Relaxed structures from a DFT study of interstitial H at the Sb core of the 90° Shockley partial in GaSb (F-43m)

They can include metastable forms and reference structures, such as a clean host or a free molecule. Learned potentials proposed many of the starting structures, and made any amorphous part.

The defect in the dipole's cell (Ga288HSb288, charge -3), relaxed in r2SCAN:
577
Lattice="21.2393 -21.3152 0.0118 23.7565 21.3152 -0.032 0 0 17.3492" pbc="T T T"
Sb 22.114 -18.218 0.021
Ga 24.586 -17.314 0.016
Sb 16.938 -14.69 0.012
Sb 24.482 -14.657 0.009
Ga 19.448 -13.784 0.014
Ga 26.947 -13.717 0
Sb 11.872 -11.141 0.015
Sb 19.427 -11.117 0.009
Ga 21.938 -10.224 0.004
Sb 21.977 -7.563 0.005
Ga 16.976 -6.666 -0.001
Ga 24.484 -6.663 -0.002
Ga 31.914 -6.69 -0.005
Ga 9.308 -6.631 0.015
Sb 31.98 -4.057 -0.002
Sb 39.233 -4.121 0.043
Sb 9.22 -3.964 0.019
Sb 24.604 -4.006 0.001
Ga 4.161 -3.106 0.019
Ga 19.653 -3.123 -0.001
Ga 27.113 -3.099 -0.01
Sb 20.002 -0.474 -0.001
Sb 41.387 -0.483 0.041
Sb 27.397 -0.448 -0.009
Ga 1.27 0.443 0.049
Ga 22.517 0.442 -0.012
Sb 38.279 2.964 -0.003
Sb 22.842 3.091 -0.004
Sb 30.384 3.082 -0.007
Sb 15.51 3.233 -0.004
Ga 32.993 3.901 0.02
Ga 25.368 3.996 -0.002
Ga 40.772 3.955 -0.012
Ga 17.989 4.05 -0.003
Sb 33.058 6.592 0.007
Sb 18.063 6.683 -0.006
Sb 25.494 6.656 -0.006
Ga 28.018 7.541 -0.001
Ga 35.604 7.464 -0.01
Ga 20.549 7.556 -0.01
Sb 20.577 10.201 -0.009
Sb 28.06 10.206 -0.006
Ga 15.611 11.062 -0.003
Ga 23.064 11.1 -0.013
Ga 30.579 11.092 0.002
Sb 15.589 13.692 0.018
Sb 23.032 13.754 -0.014
Sb 30.558 13.762 -0.009
Ga 18.067 14.567 0.008
Ga 25.522 14.65 -0.014
Sb 25.426 17.306 -0.016
Ga 20.42 18.173 0
Ga 34.445 -3.15 0.06
Sb 3.806 -0.449 0.107
Ga 8.61 0.43 0.077
Sb 34.866 -0.569 0.172
Ga 38.849 0.326 0.174
Ga 14.941 0.674 0.343
Ga 12.655 0.665 1.343
Sb 13.229 -3.874 2.001
Sb 11.869 3.157 2.022
Sb 30.629 -11.083 2.135
Ga 33.13 -10.258 2.147
Sb 33.124 -7.636 2.145
Ga 13.173 -6.566 2.092
Ga 15.856 -3.057 2.142
Sb 31.048 -0.474 2.123
Ga 7.027 4.059 2.122
Ga 14.28 4.152 2.128
Ga 9.414 7.606 2.091
Sb 18.363 -18.222 2.182
Ga 20.849 -17.313 2.185
Sb 20.738 -14.657 2.178
Sb 28.188 -14.617 2.151
Ga 15.633 -13.832 2.183
Ga 23.231 -13.765 2.173
Sb 15.641 -11.136 2.17
Sb 23.195 -11.109 2.169
Ga 10.621 -10.187 2.185
Ga 18.163 -10.229 2.181
Ga 25.684 -10.203 2.168
Sb 18.206 -7.553 2.186
Sb 25.715 -7.553 2.165
Sb 10.636 -7.484 2.176
Ga 20.734 -6.672 2.177
Ga 28.211 -6.663 2.152
Ga 35.595 -6.749 2.205
Sb 35.591 -4.129 2.229
Sb 5.468 -3.97 2.196
Sb 20.859 -4.008 2.186
Sb 28.31 -4.012 2.154
Ga 23.388 -3.106 2.172
Ga 30.806 -3.127 2.157
Ga 38.022 -3.125 2.187
Ga 7.974 -3.024 2.232
Sb 37.449 -0.553 2.221
Sb 23.673 -0.452 2.187
Sb 16.404 -0.44 2.241
Ga 18.896 0.433 2.2
Ga 42.584 0.449 2.184
Ga 26.204 0.458 2.164
Sb 34.257 2.957 2.198
Sb 4.593 3.099 2.174
Sb 19.139 3.089 2.167
Sb 26.602 3.102 2.17
Ga 36.91 3.783 2.172
Ga 21.636 3.988 2.168
Ga 29.171 3.973 2.181
Sb 36.871 6.512 2.155
Sb 21.759 6.644 2.16
Sb 29.275 6.646 2.17
Sb 14.346 6.762 2.158
Ga 31.825 7.499 2.191
Ga 16.842 7.564 2.161
Ga 24.258 7.552 2.162
Sb 16.854 10.194 2.163
Sb 24.306 10.211 2.159
Sb 31.86 10.195 2.17
Ga 19.338 11.07 2.165
Ga 26.81 11.112 2.16
Sb 19.311 13.708 2.172
Sb 26.794 13.775 2.159
Ga 21.778 14.627 2.159
Ga 29.301 14.68 2.163
Sb 21.681 17.275 2.158
Ga 24.144 18.185 2.154
Sb 23.838 20.846 2.173
Ga 33.6 0.331 2.292
Ga 5.107 0.458 2.259
Sb 7.696 -0.357 2.418
Sb 12.665 -0.385 3.87
Ga 12.083 -2.983 4.224
Ga 38.901 0.391 4.191
Ga 10.666 4.117 4.222
Sb 10.653 6.746 4.245
Sb 16.969 -14.669 4.345
Sb 24.476 -14.658 4.344
Ga 19.473 -13.772 4.347
Ga 26.953 -13.762 4.334
Sb 11.877 -11.131 4.348
Sb 19.444 -11.11 4.343
Sb 26.908 -11.116 4.332
Ga 14.387 -10.181 4.327
Ga 21.951 -10.221 4.339
Ga 29.39 -10.236 4.312
Sb 21.99 -7.563 4.339
Sb 29.391 -7.605 4.32
Sb 14.408 -7.483 4.302
Ga 31.889 -6.809 4.311
Ga 24.493 -6.659 4.334
Sb 31.901 -4.196 4.306
Sb 39.239 -4.07 4.334
Sb 24.615 -4.005 4.333
Ga 27.122 -3.105 4.324
Sb 27.394 -0.455 4.332
Sb 41.419 -0.474 4.346
Ga 29.911 0.405 4.309
Sb 30.424 3.044 4.349
Sb 38.339 3.031 4.328
Sb 15.425 3.098 4.273
Sb 22.848 3.093 4.339
Sb 8.201 3.23 4.327
Ga 17.913 3.974 4.327
Ga 25.373 4.003 4.335
Ga 40.826 3.984 4.317
Sb 18.031 6.627 4.324
Sb 25.504 6.668 4.329
Ga 20.522 7.518 4.329
Ga 35.621 7.477 4.322
Ga 13.126 7.613 4.327
Ga 28.027 7.566 4.328
Sb 13.121 10.235 4.325
Sb 20.566 10.167 4.327
Sb 28.084 10.237 4.326
Ga 15.622 11.058 4.333
Ga 23.05 11.084 4.328
Ga 30.609 11.145 4.326
Sb 15.606 13.683 4.34
Sb 23.025 13.738 4.327
Sb 30.623 13.832 4.323
Ga 18.067 14.606 4.332
Ga 25.511 14.638 4.326
Sb 25.407 17.293 4.326
Ga 20.442 18.183 4.327
Sb 22.117 -18.212 4.356
Ga 24.592 -17.309 4.354
Ga 16.953 -6.623 4.353
Ga 9.393 -6.51 4.354
Sb 17.041 -3.949 4.365
Sb 9.421 -3.798 4.359
Ga 34.344 -3.29 4.406
Ga 4.131 -3.116 4.354
Ga 19.615 -3.099 4.352
Sb 3.787 -0.456 4.363
Sb 19.955 -0.45 4.435
Ga 15.148 0.424 4.391
Ga 22.495 0.444 4.384
Ga 1.279 0.453 4.354
Ga 33.062 3.85 4.39
Sb 33.084 6.561 4.371
Ga 8.802 0.666 4.693
Sb 33.929 -0.687 4.78
Ga 11.08 0.656 5.697
Sb 31.299 -0.62 6.301
Sb 37.796 -0.488 6.398
Sb 11.814 3.149 6.37
Ga 9.424 7.587 6.436
Sb 18.362 -18.219 6.53
Ga 20.851 -17.317 6.531
Sb 20.738 -14.658 6.522
Sb 28.184 -14.608 6.52
Ga 15.693 -13.767 6.51
Ga 23.231 -13.769 6.517
Sb 15.67 -11.092 6.494
Sb 23.192 -11.111 6.512
Sb 30.634 -11.092 6.478
Ga 10.622 -10.185 6.516
Ga 18.189 -10.211 6.509
Ga 25.682 -10.21 6.499
Ga 33.121 -10.229 6.506
Sb 25.71 -7.561 6.503
Sb 33.119 -7.606 6.506
Sb 10.635 -7.486 6.52
Sb 18.229 -7.547 6.504
Ga 35.614 -6.785 6.523
Ga 20.754 -6.667 6.507
Ga 28.206 -6.683 6.493
Ga 13.169 -6.568 6.492
Sb 35.589 -4.163 6.546
Sb 5.443 -4.002 6.512
Sb 20.879 -4.01 6.504
Sb 28.29 -4.04 6.496
Sb 13.217 -3.874 6.482
Ga 30.783 -3.201 6.458
Ga 37.993 -3.155 6.479
Ga 7.936 -3.054 6.509
Ga 23.409 -3.108 6.505
Sb 23.739 -0.459 6.522
Ga 26.252 0.462 6.511
Ga 42.601 0.452 6.506
Sb 4.588 3.113 6.517
Sb 19.108 3.082 6.505
Sb 26.609 3.11 6.501
Ga 14.298 4.013 6.46
Ga 21.619 3.975 6.499
Ga 29.169 3.993 6.484
Ga 37.042 3.952 6.501
Ga 7.034 4.071 6.523
Sb 21.75 6.634 6.497
Sb 36.943 6.628 6.494
Sb 14.324 6.663 6.478
Sb 29.273 6.662 6.495
Ga 16.815 7.523 6.49
Ga 24.251 7.542 6.495
Ga 31.816 7.532 6.502
Sb 16.846 10.161 6.494
Sb 24.301 10.201 6.494
Sb 31.856 10.217 6.496
Ga 19.33 11.056 6.49
Ga 26.804 11.098 6.492
Sb 19.311 13.699 6.483
Sb 26.784 13.757 6.491
Ga 21.778 14.631 6.496
Ga 29.287 14.655 6.486
Sb 21.689 17.283 6.495
Ga 24.154 18.198 6.5
Sb 23.887 20.864 6.521
Ga 15.807 -3.015 6.558
Sb 7.354 -0.436 6.615
Ga 18.652 0.441 6.592
Ga 4.877 0.452 6.57
Sb 34.518 3.023 6.558
Sb 16.053 -0.353 6.743
Ga 35.318 0.44 6.712
Sb 11.079 -0.414 8.203
Ga 29.412 -10.195 8.647
Sb 14.444 -7.532 8.64
Sb 39.23 -4.104 8.628
Ga 11.716 -3.01 8.553
Sb 27.535 -0.451 8.619
Ga 30.131 0.43 8.552
Ga 38.898 0.397 8.594
Sb 30.46 3.083 8.623
Ga 10.679 4.095 8.559
Sb 10.642 6.723 8.605
Ga 13.125 7.575 8.643
Ga 18.068 14.574 8.641
Sb 22.117 -18.213 8.706
Ga 24.589 -17.31 8.698
Sb 16.962 -14.661 8.689
Sb 24.484 -14.652 8.688
Ga 19.47 -13.767 8.692
Ga 26.95 -13.713 8.678
Sb 11.879 -11.116 8.69
Sb 19.44 -11.101 8.686
Sb 26.921 -11.072 8.672
Ga 14.401 -10.213 8.668
Ga 21.949 -10.213 8.682
Sb 21.988 -7.553 8.683
Sb 29.435 -7.553 8.661
Ga 16.981 -6.658 8.676
Ga 24.498 -6.655 8.677
Ga 31.93 -6.686 8.675
Ga 9.309 -6.629 8.691
Sb 9.22 -3.963 8.696
Sb 17.104 -3.996 8.671
Sb 24.623 -3.997 8.678
Sb 31.977 -4.044 8.663
Ga 4.167 -3.106 8.7
Ga 19.655 -3.118 8.678
Ga 27.138 -3.091 8.665
Sb 20.002 -0.47 8.678
Sb 41.406 -0.476 8.664
Ga 22.519 0.443 8.67
Ga 1.296 0.451 8.75
Sb 38.333 3.033 8.678
Sb 8.263 3.11 8.661
Sb 22.841 3.092 8.669
Sb 15.506 3.233 8.671
Ga 33.073 3.898 8.671
Ga 25.367 4 8.663
Ga 40.827 3.988 8.675
Ga 17.984 4.054 8.671
Sb 33.087 6.596 8.654
Sb 18.059 6.685 8.666
Sb 25.492 6.659 8.665
Ga 28.015 7.547 8.662
Ga 35.623 7.498 8.659
Ga 20.547 7.554 8.663
Sb 13.12 10.203 8.651
Sb 20.579 10.196 8.661
Sb 28.06 10.211 8.664
Ga 15.619 11.033 8.662
Ga 23.064 11.1 8.663
Ga 30.578 11.1 8.665
Sb 15.604 13.657 8.673
Sb 23.037 13.752 8.663
Sb 30.558 13.768 8.662
Ga 25.526 14.65 8.664
Sb 25.434 17.305 8.665
Ga 20.424 18.175 8.655
Ga 34.49 -3.272 8.761
Sb 3.823 -0.448 8.799
Ga 8.609 0.43 8.757
Ga 14.937 0.674 9.02
Sb 34.959 -0.675 9.107
Ga 12.653 0.665 10.02
Sb 37.577 -0.686 10.604
Sb 13.229 -3.872 10.678
Sb 11.868 3.156 10.698
Sb 28.187 -14.615 10.829
Sb 15.643 -11.133 10.848
Sb 23.199 -11.105 10.848
Sb 30.625 -11.083 10.816
Ga 33.119 -10.253 10.832
Ga 25.69 -10.196 10.846
Sb 33.112 -7.628 10.841
Sb 25.728 -7.545 10.844
Ga 28.225 -6.652 10.832
Ga 13.174 -6.564 10.77
Sb 28.332 -3.999 10.834
Ga 38.007 -3.295 10.81
Ga 15.856 -3.056 10.818
Ga 23.399 -3.101 10.845
Ga 30.838 -3.126 10.848
Sb 23.721 -0.451 10.84
Sb 31.125 -0.476 10.812
Ga 42.544 0.446 10.845
Ga 26.278 0.451 10.797
Sb 19.138 3.094 10.841
Sb 26.616 3.102 10.819
Ga 36.885 3.808 10.829
Ga 21.635 3.992 10.84
Ga 29.183 3.969 10.81
Ga 7.028 4.06 10.801
Ga 14.278 4.15 10.804
Sb 36.868 6.53 10.827
Sb 21.757 6.648 10.835
Sb 29.281 6.645 10.818
Sb 14.346 6.761 10.835
Ga 31.825 7.516 10.83
Ga 9.412 7.605 10.77
Ga 16.843 7.561 10.838
Ga 24.258 7.553 10.835
Sb 16.855 10.189 10.841
Sb 24.305 10.212 10.835
Sb 31.859 10.206 10.827
Ga 19.337 11.069 10.827
Ga 26.81 11.11 10.834
Sb 19.308 13.707 10.817
Sb 26.794 13.773 10.836
Ga 21.775 14.627 10.829
Ga 29.302 14.678 10.839
Sb 21.674 17.277 10.822
Ga 24.138 18.186 10.826
Sb 23.809 20.846 10.847
Sb 18.364 -18.221 10.874
Ga 20.853 -17.31 10.874
Sb 20.738 -14.655 10.86
Ga 15.635 -13.828 10.857
Ga 23.232 -13.762 10.853
Ga 10.622 -10.183 10.864
Ga 18.165 -10.227 10.857
Sb 18.209 -7.551 10.862
Sb 10.638 -7.481 10.854
Ga 35.613 -6.854 10.873
Ga 20.738 -6.669 10.853
Sb 35.586 -4.252 10.928
Sb 5.47 -3.972 10.876
Sb 20.868 -4.005 10.86
Ga 7.975 -3.025 10.911
Sb 16.403 -0.439 10.916
Ga 18.892 0.438 10.874
Ga 5.113 0.458 10.949
Sb 34.235 3.002 10.889
Sb 4.596 3.099 10.854
Sb 7.7 -0.358 11.101
Ga 33.605 0.391 11.084
Sb 12.666 -0.385 12.547
Ga 38.671 0.364 12.848
Ga 12.083 -2.983 12.901
Sb 15.427 3.098 12.948
Ga 10.668 4.115 12.898
Sb 10.653 6.743 12.921
Sb 22.122 -18.212 13.037
Ga 24.597 -17.304 13.033
Sb 16.934 -14.705 13.024
Sb 24.482 -14.651 13.021
Ga 19.447 -13.795 13.026
Ga 26.96 -13.746 13.012
Sb 11.876 -11.139 13.027
Sb 19.432 -11.128 13.019
Sb 26.924 -11.095 13.009
Ga 14.383 -10.188 13.007
Ga 21.942 -10.23 13.016
Ga 29.407 -10.197 12.991
Sb 21.989 -7.569 13.013
Sb 29.429 -7.556 13.002
Sb 14.408 -7.489 12.979
Ga 24.494 -6.657 13.009
Ga 31.923 -6.697 13.008
Ga 16.951 -6.626 13.029
Ga 9.393 -6.513 13.032
Sb 31.988 -4.061 13.018
Sb 39.251 -4.121 12.992
Sb 17.042 -3.951 13.038
Sb 24.624 -4.002 13.006
Sb 9.422 -3.8 13.036
Ga 4.124 -3.119 13.03
Ga 19.615 -3.099 13.022
Ga 27.137 -3.096 13.004
Ga 34.447 -3.137 13.046
Sb 3.767 -0.459 13.039
Sb 41.285 -0.478 12.961
Sb 27.428 -0.446 12.992
Ga 1.25 0.448 13.032
Ga 22.512 0.442 13.034
Ga 29.946 0.456 12.984
Sb 38.242 3.004 13.001
Sb 22.855 3.093 13.004
Sb 30.395 3.092 13.004
Sb 8.204 3.228 13.003
Ga 40.773 3.939 13.002
Ga 17.916 3.978 13.004
Ga 25.383 3.997 12.994
Sb 18.032 6.632 13.004
Sb 33.056 6.619 13.021
Sb 25.509 6.662 12.996
Ga 20.522 7.527 13.003
Ga 35.609 7.466 13.007
Ga 13.125 7.611 13.002
Ga 28.034 7.555 12.991
Sb 13.12 10.231 13.002
Sb 20.56 10.178 13.001
Sb 28.086 10.229 12.995
Ga 15.624 11.04 13.019
Ga 23.047 11.086 13.003
Ga 30.61 11.137 12.998
Sb 15.608 13.659 13.038
Sb 23.016 13.741 13.003
Sb 30.624 13.826 12.998
Ga 18.073 14.564 12.989
Ga 25.505 14.637 13
Sb 25.398 17.292 13
Ga 20.432 18.188 12.987
Sb 34.937 -0.564 13.088
Sb 19.967 -0.451 13.098
Ga 15.149 0.424 13.065
Ga 32.994 3.94 13.058
Ga 8.807 0.665 13.372
Ga 11.084 0.657 14.374
Sb 11.818 3.149 15.045
Sb 31.123 -0.481 15.145
Ga 14.302 4.012 15.134
Ga 9.425 7.591 15.109
Sb 18.337 -18.236 15.203
Ga 20.833 -17.328 15.201
Sb 20.727 -14.668 15.196
Sb 28.187 -14.606 15.194
Ga 15.622 -13.845 15.189
Ga 23.223 -13.772 15.191
Sb 15.637 -11.147 15.169
Sb 23.191 -11.112 15.186
Sb 30.635 -11.087 15.152
Ga 10.62 -10.193 15.194
Ga 18.16 -10.245 15.183
Ga 25.683 -10.202 15.174
Ga 33.12 -10.22 15.175
Sb 18.214 -7.572 15.177
Sb 33.122 -7.595 15.18
Sb 10.635 -7.491 15.196
Sb 25.717 -7.55 15.178
Ga 35.61 -6.754 15.205
Ga 20.74 -6.682 15.178
Ga 28.214 -6.652 15.169
Ga 13.168 -6.571 15.167
Sb 35.571 -4.137 15.222
Sb 5.44 -4.008 15.185
Sb 20.871 -4.021 15.173
Sb 28.319 -4.004 15.176
Sb 13.218 -3.876 15.156
Ga 38.043 -3.324 15.189
Ga 7.933 -3.056 15.182
Ga 23.401 -3.114 15.173
Ga 30.818 -3.119 15.179
Ga 15.808 -3.016 15.231
Sb 38.026 -0.685 15.195
Sb 23.729 -0.464 15.181
Ga 42.49 0.422 15.167
Ga 4.874 0.451 15.237
Ga 26.236 0.463 15.162
Sb 34.214 2.925 15.208
Sb 4.594 3.113 15.19
Sb 19.114 3.082 15.177
Sb 26.597 3.11 15.173
Ga 36.843 3.76 15.196
Ga 21.627 3.975 15.17
Ga 29.149 3.998 15.173
Ga 7.037 4.074 15.196
Sb 36.862 6.497 15.174
Sb 21.753 6.637 15.17
Sb 14.327 6.661 15.151
Sb 29.267 6.664 15.172
Ga 16.817 7.526 15.172
Ga 24.258 7.536 15.167
Ga 31.808 7.536 15.189
Sb 16.845 10.165 15.185
Sb 24.301 10.197 15.167
Sb 31.851 10.218 15.176
Ga 19.327 11.063 15.171
Ga 26.807 11.089 15.166
Sb 19.298 13.706 15.174
Sb 26.781 13.751 15.164
Ga 21.766 14.636 15.17
Ga 29.285 14.647 15.161
Sb 21.667 17.29 15.17
Ga 24.135 18.197 15.171
Sb 23.813 20.859 15.177
Sb 7.351 -0.438 15.286
Ga 33.693 0.238 15.277
Ga 18.662 0.441 15.259
Sb 16.059 -0.354 15.415
H 36.374 -0.39 15.502
Sb 11.08 -0.415 16.876
Ga 11.716 -3.011 17.225
Ga 10.681 4.097 17.232
Sb 26.916 -11.076 17.345
Ga 14.391 -10.228 17.34
Ga 29.406 -10.198 17.319
Sb 29.425 -7.559 17.333
Sb 14.44 -7.543 17.312
Sb 17.101 -4.002 17.343
Ga 29.919 0.446 17.288
Sb 8.266 3.11 17.333
Sb 10.644 6.724 17.276
Ga 13.128 7.574 17.313
Sb 13.123 10.202 17.315
